DFT results

1. SnS-type single-layer SiGeSeTe (top sublayer Si + Se, bottom sublayer Ge + Te), energy-minimized from a polar starting model: r2SCAN (remark: not checked against measurements; another form is lower than the polar one) lattice parameter (armchair) 4.935 Å, lattice parameter in the zigzag direction 3.818 Å, distance between the top and bottom atomic planes 2.58 Å, armchair component of the polar cation displacement 0.694 Å, vacuum-to-vacuum electrostatic potential step (top minus bottom) -0.470 V
2. SnS-type single-layer SnSiSSe (top sublayer Si + Se, bottom sublayer Sn + S), energy-minimized from a polar starting model: r2SCAN (remark: not checked against measurements; another form is lower than the polar one) lattice parameter (armchair) 4.800 Å, lattice parameter in the zigzag direction 3.701 Å, distance between the top and bottom atomic planes 2.69 Å, armchair component of the polar cation displacement 0.687 Å, vacuum-to-vacuum electrostatic potential step (top minus bottom) -0.975 V